Simulation summary

- bare amorphous InGaZnO4, reaction SiH(NMe2)3 → SiH(NMe2)2* + NMe2* (dissociative adsorption), 1.16 nm² cell: transition-state theory on RPBE//r2SCAN+rVV10 (remark: r2SCAN+rVV10 missed its lab check on barriers; a higher saddle may lie on the way; one patch of a glass that a learned potential made) decadic logarithm of the unimolecular rate constant (s⁻¹) for reaction of the adsorbed complex at 100 °C -2.8, decadic logarithm of the unimolecular rate constant (s⁻¹) for reaction of the adsorbed complex at 200 °C 0.5, decadic logarithm of the unimolecular rate constant (s⁻¹) for reaction of the adsorbed complex at 300 °C 2.6, decadic logarithm of the unimolecular rate constant (s⁻¹) for reaction of the adsorbed complex at 400 °C 4.1
- CH₃ on CH₂CHCH₂-precovered Mo(321) (2.7 CH₂CHCH₂/nm²), periodic surface cell of 1.11 square nanometres: rev-vdW-DF2 (remark: this method missed its lab check on clean surfaces) energy of adsorption (negative = exothermic) -2.50 eV, change in adsorption energy relative to the clean surface (positive = weaker binding) 0.32 eV
- Cu(CH3NC(CH2)NCH3) adsorbed on Al/Cu-terminated θ-CuAl2(101): rev-vdW-DF2 net adsorbate charge (Bader partitioning of the electron density) -2.28 e, adsorption-induced work function change at a coverage of one adsorbate per 1.41 nm² -0.32 eV, highest-frequency harmonic mode of the adsorbate 3207 cm-1
- cubic BAs, silicon-vacancy pair (SiAs–VB), ground-state configuration in each charge state: r2SCAN (remark: not checked against measurements) (0/-1) defect level above the top of the valence band 0.40 eV, shift per unit pressure of the (0/-1) defect level measured from the valence band edge, E_T − E_V -9 meV/GPa, pressure dependence of the (0/-1) level depth below E_C, d(E_C − E_T)/dP 2 meV/GPa
- NbN (space group Fm-3m, no. 225), constant hydrostatic P = −2 GPa, tension ∥ [100], other σ_ij relaxed, σ and ε referenced to the state under P alone: PBEsol (remark: not checked against measurements; in r2SCAN the structure is unstable, or nearly so, even before it's strained; earlier instabilities weren't tested) ideal tensile strength (first maximum of the true stress) 30.4 GPa, engineering strain at the peak of the tensile stress–strain curve 12.5 %
- single Nb atom on unsupported 1H-phase WSe₂ monolayer with a pore left by removing one W and its full shell of six Se: RPBE on r2SCAN+rVV10 geometries (remark: the same calculation in r2SCAN+rVV10 missed its lab check; includes a lasting relaxation of the sheet; the empty opening is metastable) E_sheet + E_free atom − E_sheet+atom at the most stable site 8.03 eV, most favourable site energy, adatom on the perfect sheet taken as zero -6.81 eV
- amorphous Ga-Zn-O with Ga:Zn = 1:1, O atom (neighbours Zn at 1.88 Å (which has 4 O), Ga at 1.88 Å (4 O), Zn at 2.07 Å (3 O), Zn at 2.25 Å (4 O); 2.67 Å from the defect) at interstitial H (charge -1; as H on metal; nearest metals Zn at 1.6 Å, Zn at 1.8 Å, Ga at 2.9 Å, Zn at 3.2 Å and Zn at 3.3 Å): HSE06 ΔSCF on r2SCAN geometries (remark: not checked against measurements; a learned potential made the glass; usually not the lowest form at this charge; without the cell's charged background, about 0.2 eV higher per unit of positive charge) ΔE_B(O 1s) with respect to the pristine-film O average -0.46 eV
- Si(100)-(2×1):F with F–Si–Si–F dimers, C atom (bonded to 3 H and N; C-N 1.47 Å; one of 3 alike) of intact adsorbed HfCp(NMe2)3, adsorbate coverage of 0.85 per nm²: r2SCAN on r2SCAN+rVV10 geometries (remark: partly dissociated, with a bond stretched by over 18%; at best metastable, as a reacted form is lower) net Bader charge of the carbon atom in the ground state 0.33 e, Bader charge on core-ionised C, counting the hole's positive charge -0.81 e, Bader electrons gained by the adsorbate upon core-hole creation (overestimates the charge transfer) 0.16, initial-state C 1s CLS range over like atoms (max − min) 0.38 eV
- hydroxylated α-Al2O3(0001), with 15.3 bridging OH per nm², In atom (bonded to 3 I, and to 3 O of the surface) of intact adsorbed InI3, coverage 0.73 per nm²: r2SCAN on r2SCAN+rVV10 geometries net Bader charge of the indium atom in the ground state 1.51 e, Bader charge on core-ionised In, counting the hole's positive charge 1.74 e, Bader electrons gained by the adsorbate upon core-hole creation (overestimates the charge transfer) 0.21
- normal spinel MgAl₂O₄, yttrium substituting for aluminum (YAl), each chemical potential set to the energy per atom of the pure element: r2SCAN with HSE06 band edges (remark: not converged with the cell's size; not checked against measurements) formation energy for E_F in the middle of the band gap 0.83 eV, stable charge state q at midgap E_F 0.00 e
- HfO₂ (space group Pca2₁, no. 29), scandium-vacancy pair (ScHf–VO), charge +2, spin 1/2, on the O site with 3 Hf at a mean 2.10 Å, about C1 symmetry, nucleus: O with 4 Hf at 2.14 to 2.21 Å, 2.69 Å from the atom with the most spin: HSE06 (remark: the electron may be partly the host's own) oxygen-17 hyperfine interaction tensor eigenvalue closest to zero 1.30 MHz, ¹⁷O principal hyperfine coupling constant (middle by magnitude) 1.33 MHz, oxygen-17 hyperfine interaction tensor eigenvalue farthest from zero -10.9 MHz, core-polarization contribution to the ¹⁷O isotropic hyperfine coupling constant 3.09 MHz
- tetragonal SnO, fluorine-hydrogen pair (F(O)–Hᵢ), charge 0, atom: Sn with 1 H at 1.93 Å and 3 O at 2.23 to 2.26 Å, 1.9 Å from the defect: r2SCAN net Bader charge on Sn in the ground state 1.21 e, Bader charge difference Δq of Sn (defective minus pristine crystal) -0.11 e
- O dangling bond (backed by one Si) with added H near the interface of amorphous SiO2 on monolayer MoS2, distance from interface 1 into the amorphous SiO₂: 1.1 Å: r2SCAN+rVV10 (remark: one site in one model; a lower structure may be missing; the same calculation in HSE06 missed its lab check) binding energy (positive if bound) relative to interstitial H 5.1 Å into the amorphous SiO2 (Fermi level at the VBM of monolayer MoS2) 2.88 eV, binding energy (positive if bound) relative to interstitial H 5.1 Å into the amorphous SiO2 (Fermi level at mid-gap of monolayer MoS2) 2.88 eV, binding energy (positive if bound) relative to interstitial H 5.1 Å into the amorphous SiO2 (Fermi level at the CBM of monolayer MoS2) 2.60 eV
- Ge(110) terminated with one F per outermost Ge atom, etch step (*Ge)(*GeF)GeF2 + F(g) → (*Ge)GeF3 + *GeF• (F• breaking the Ge-Ge chain bond; once the site has reacted with 1 F2), in-plane supercell area: 1.36 nm2: HSE06-D3(BJ)//r2SCAN+rVV10 with a ωB97M-V cluster correction (remark: not checked against measurements) E(product) − E(separated reactants) -3.22 eV
- rutile SnO₂, manganese substituting for tin (MnSn), charge 0, spin 3/2, about D2h symmetry, nucleus: Sn with 6 O at 2.05 to 2.09 Å, 3.67 Å from the atom with the most spin, mean of 4 alike: DD-PBE0 on HSE06 geometries (remark: the isotropic part lacks core polarization) a_iso(¹¹⁹Sn) -14.9 MHz, ¹¹⁹Sn dipolar hyperfine coupling T (A∥ = a_iso + 2T) -0.88 MHz
- TiSi (space group Pnma, no. 62), beryllium substituting for silicon (BeSi): PBEsol on r2SCAN geometries (remark: not checked against measurements) solution energy of Be relative to bulk Be and bulk Si 0.96 eV
- (B, Gd)-codoped w-AlN with B on 4.17% and Gd on 4.17% of cation sites, zero pressure, single Al₄₄B₂Gd₂N₄₈ SQS realization, lowest switching path found with all atoms free to move independently, 48 f.u.: HSE06 on r2SCAN+rVV10 geometries (remark: 4f levels left out) theoretical band gap (at the transition state) 4.76 eV
- HiPr-amd adsorbed on Al-terminated NiAl(100), HiPr-amd: N,N'-diisopropylacetamidine: detailed balance with unit sticking on optB88-vdW//rev-vdW-DF2 (remark: the same calculation in rev-vdW-DF2 missed its lab check on binding energies) log10 of the rate constant for desorption in s⁻¹ at 200 °C -9.5, log10 of the rate constant for desorption in s⁻¹ at 300 °C -4.2, log10 of the rate constant for desorption in s⁻¹ at 400 °C -0.5
- (10-10) surface of AlN with one NH₂ group bonded to each outermost aluminum and one hydrogen atom to each outermost nitrogen, band of the scissor of NH2 bonded to Al and Hf (one mode per cell) at the reacting site before the step N-H* + N-Hf(NH2)3* → (N)2Hf(NH2)2* + NH3 (earlier: HfCl4 binds at N-H and loses Cl as HCl, then NH3 replaces the grafted group's Cl with NH2, releasing HCl (three times)), slab model with a cell area of 0.9 nm²: r2SCAN+rVV10 harmonic wavenumber 1592 cm-1, harmonic frequency of the deuterated isotopologue (D replacing H) 1170 cm-1
- exchange reaction VCl₄(g) + Zn(C₂H₅)₂(g) → V(C₂H₅)Cl₃(g) + Zn(C₂H₅)Cl(g): r2SCAN-D4 on a saddle from the learned potential OrbMol-v2 (remark: not checked against measurements; DFT didn't confirm this saddle) saddle-point electronic energy relative to the reactant asymptote on the doublet potential energy surface -13.0 kJ mol⁻¹
- amorphous Si3N4 with 4.3 NH2 and 4.3 NH per nm², band of the antisymmetric N-H stretch of hydrogen-bonded NH2 bonded to Si (one mode per cell) at the reacting site after the step N-H* + HfCl4 → N-HfCl3* + HCl, 1.2 nm² cell: rev-vdW-DF2 (remark: such values missed their lab check in r2SCAN+rVV10; one small patch, and a learned potential made the glass; the product may have lower forms) harmonic wavenumber 3499 cm-1
- amorphous InGaZnO_x (In/Ga/Zn molar ratio 1/1/2), Zn atom (bonded to 4 O; 3.44 Å from the defect) at an O vacancy holding one H (charge -1; as H on metal; the missing O was bonded to 1 In, 1 Ga and 2 Zn; nearest metals In at 2.0 Å, Zn at 2.0 Å, Zn at 2.1 Å, Ga at 2.2 Å and Zn at 3.4 Å): LAK on r2SCAN geometries (remark: such values missed their lab check; a learned potential made the glass; metals trap two of the electrons, and in HSE06 such forms are almost never as stable as charge +1) electric quadrupole interaction constant C_Q(⁶⁷Zn) -21.1 MHz
- amorphous Ga-Zn-O with Ga:Zn = 2:1, O atom (neighbours Ga at 1.88 Å (which has 4 O), Ga at 1.88 Å (4 O), Ga at 2.03 Å (5 O); 3.34 Å from the defect) at an O vacancy (charge 0; the missing O was bonded to 2 Ga and 2 Zn; nearest metals Zn at 2.1 Å, Ga at 2.2 Å, Ga at 2.2 Å, Zn at 2.3 Å and Ga at 3.5 Å), broadening of 1 eV, energy axis shifted so the ZnO peak matches experiment: LAK with a full core hole on r2SCAN geometries (remark: such values missed their lab check; a learned potential made the glass) X-ray absorption onset E_onset at the O K edge (0.25 Mb criterion) 532.35 eV, O K-edge absorption centroid position in the 528–548 eV window 538.67 eV, position of the 1st of 2 absorption peaks at the O K edge 534.1 eV, O K-edge absorption peak energy (2nd of 2 peaks) 539.9 eV
- reaction Ru(CH3)Cp(CO)2* → Ru(cyclo[CCHCHCHCH])(CH3)(CO)2* + H* on Ru(0001) precovered with 10.1 H per nm², periodic surface cell of 1.59 square nanometres: RPBE//rev-vdW-DF2 (remark: the search may have missed a lower arrangement of the layer) forward barrier E_a,fwd, referenced to the adsorbed reactant 0.70 eV, transition-state level on the energy profile, with the gas-phase reactant as zero 0.65 eV, coverage-induced shift of the transition-state energy from its clean-surface value, both relative to the gas phase 0.69 eV
- fluorinated (-111) facet of m-HfO₂ carrying 18.3 F per square nanometre, reaction Hf(CF3COO)3* + F* → Hf vacancy + HfF(CF3COO)3(g) at a top Hf atom (originally bonded to 6 F; already out on the surface, 6.3 Å from its lattice site), surface: rebuilt, cell area: 1.31 nm²: RPBE//r2SCAN+rVV10 (remark: not checked against measurements; includes a rearrangement of the surface; the surface has many rebuilt forms, and lower ones may exist; the surface is metastable, as it has a lower form) E_des of the etch product 0.33 eV
- t-Hf₀.₅Zr₀.₅O₂ (101) slab in vacuum (P42/nmc, 6 cation layers), indexed to a 3.6 × 3.6 × 5.2 Å unit cell, Hf and Zr on alternate planes, unpassivated slab, 1 Ba in place of Hf and 1 missing O per 45 Å² in-plane cell, dopants in the innermost layers: r2SCAN+rVV10 (remark: not checked against measurements; includes the doped film's leaving its phase) average effective coordination number (ECN) of barium atoms 8.1, average bond length d_avg at the Ba site 2.607 Å, mean Ba Bader charge 1.54 e, minimum distance between Ba and the oxygen vacancy 1.88 Å, average bond vector change in regions remote from the dopants 0.49 Å
- dissociation CoH* → Co* + H* on Co/Si-terminated CoSi₂(110): harmonic transition-state theory on optB88-vdW//rev-vdW-DF2 (remark: the same calculation in rev-vdW-DF2 missed its lab check on barriers) base-10 logarithm of the forward reaction rate constant in s⁻¹ at 200 °C 9.8, base-10 logarithm of the forward reaction rate constant in s⁻¹ at 300 °C 10.4, base-10 logarithm of the forward reaction rate constant in s⁻¹ at 400 °C 10.8, log10 of the reverse rate constant in s⁻¹ at 300 °C, per site at unit coverages 9.5
- amorphous InGaZnO_x (In/Ga/Zn molar ratio 1/2/1), In atom (neighbours O at 2.06, 2.09, 2.20 and 2.28 Å; H at 1.78 Å; nearest metal Ga at 3.04 Å; 1.78 Å from the defect) at an O vacancy with one H 3.9 Å away (charge -1; as H on metal; the missing O was bonded to 1 In and 2 Ga; the metals nearest to the vacant site are In at 1.4 Å, Ga at 1.7 Å, Zn at 2.2 Å, Ga at 2.8 Å and Zn at 3.6 Å): r2SCAN (remark: not checked against measurements; a learned potential made the glass; metals trap two of the electrons, and in HSE06 such forms are almost never as stable as charge +1; without the cell's charged background, about 0.2 eV higher per unit of positive charge; with the core hole its sign may differ) ΔE_B(In 1s, initial state) with respect to the pristine-film In average 0.19 eV, ΔE_B(In 1s, initial state) with respect to the same site in the defect-free cell 0.19 eV
- Ta (space group P4₂/mnm, no. 136), silver hopping between interstitial positions: r2SCAN QTAIM (Bader) net atomic charge of Ag at the saddle point -1.21 e, local magnetic moment on Ag in the transition state 0 μB, relaxation volume at the saddle point 20.4 Å3, shortest Ag-Ta interatomic distance at the saddle point 2.66 Å
- amorphous InGaZnO_x (In/Ga/Zn molar ratio 3/2/1), Ga atom (bonded to 4 O; 3.91 Å from the defect) at an O vacancy holding one H (charge +1; as H on metal; the missing O was bonded to 1 In and 2 Ga; nearest metals Ga at 1.7 Å, Ga at 2.1 Å, In at 2.5 Å, Ga at 3.0 Å and Zn at 3.6 Å): HSE06 on r2SCAN geometries (remark: such values missed their lab check; a learned potential made the glass; the sign means little, as η is near 1) NQCC C_Q for Ga-71 21.5 MHz
- the reaction AlH(CH3)2* → Al(CH3)2* + H* on Al-terminated γ-TiAl(110) precovered with 3.7 CH3CH(CH3)O per nm², 1.37 nm² cell: harmonic transition-state theory on RPBE//rev-vdW-DF2 (remark: an adsorbed state may be short-lived; the layer rearranges into a higher form than its reference, and a lower one may exist; the search may have missed a lower arrangement of the layer; the barrier may be far too high, as the top wasn't joined to the reactant; no saddle, as the path falls straight to the products; further bonds break past the saddle) base-10 logarithm of the forward reaction rate constant in s⁻¹ at 200 °C 4.3, base-10 logarithm of the forward reaction rate constant in s⁻¹ at 300 °C 5.8, base-10 logarithm of the forward reaction rate constant in s⁻¹ at 400 °C 6.8
- cubic Sc2O3 (space group Ia-3), Se on O's site: DD-RSH-CAM (remark: this charge state isn't settled) nearest-neighbour distance d_NN of Se (neighbour: O), charge +6 1.68 Å, Δr(Se) from the lattice site, q = +6 2.17 Å, nearest-neighbour distance d_NN of Se (neighbour: O), charge +4 1.74 Å, Δr(Se) from the lattice site, q = +4 1.80 Å, nearest-neighbour distance d_NN of Se (neighbour: O), charge +2 1.81 Å, Δr(Se) from the lattice site, q = +2 0.80 Å